compound & space group & system & observed & theory & remark & result \\
\hline
rhombohedral SiGe & R-3m & biaxially strained by +2% in the (11-20) plane & Si0.5Ge0.5 (alloy, amorphous): optical gap 1.45 eV (film, hydrogenated a-Si,Ge:H, about 50 at.% Ge, glow discharge, Tauc plot) & mBJ & - & calculated bandgap energy 0.77 eV \\
trigonal TaTi2SiC4 & P3m1 & uniaxial strain ∥ [0001]: -2.4% & - & DFT-HSE06 & without LO-TO splitting & highest Γ-point phonon frequency 784 1/cm \\